Simulation summary

α-cristobalite SiO₂(101) with a single-silanol surface concentration of 4.9 × 10¹⁴ cm⁻², reaction O-H* + SnMe(NMe2)3 → O-Sn(NMe2)3* + CH4 (first ligand exchange), simulation box cross-sectional area: 1.63 nm2 by HSE06-D3(BJ)//r2SCAN+rVV10 → slab LUMO energy relative to vacuum after the reaction step (any gaseous product removed) -1.15 eV